{"formula": "FeNiZn2", "sg": "P4/mmm, #123", "case": "(110) surface plane, 3.7 Å film", "xc": "r²SCAN+rVV10", "remark": "doubtful", "spin polarisation near the Fermi level [%]": -21.10}
{"formula": "Na2MnTiS4", "sg": "P2/m, #10", "case": "Fe replacing Mn (Fe_{Mn}), 1 in 4", "xc": "DFT (PBEsol)", "remark": "doubtful", "spin polarisation near the Fermi level [%]": 20.93, "net spin moment of the cell [μB]": 1.036}